Computed values

According to r2SCAN+D4, antimony trichloride difluoride (I-4, #82) has a density-of-states mass of the holes of 14.11 mₑ, a holes' distance to the next band at their edge of 0.13 eV, a holes' least distance to the next band, among the states near their edge of 0.03 eV and a distance from the holes' edge to the other spin's of 0.00 eV.